Calculated properties

Calculations on a complex of C in an interstitial position and C in an interstitial position (C_i–C_i) in diamond cubic Si [No. 227] (C_2h configuration in charge state -1) with RPBE at r2SCAN's lattice yield a mean distance from C to 3 Si neighbours (for the defect's C with the shorter distance to its nearest Si, 64-site cell, one k-point) of 1.806 Å and a mean distance from C to 3 Si neighbours (for the defect's C with the longer distance to its nearest Si, 64-site cell, one k-point) of 1.806 Å.